At the DFT-PBEsol level, F diffusion along the Σ11 (113)[1-10] symmetric tilt grain boundary in fcc Ir (remark: the same calculation in r2SCAN missed its lab check) shows a F_Ir–V_Ir pair migration barrier along [1-10] of 2.18 eV, a F_Ir–V_Ir pair migration barrier along [33-2] of 3.12 eV, an interstitial F E_m ∥ [1-10] of 0.34 eV and an interstitial F E_m ∥ [33-2] of 1.40 eV.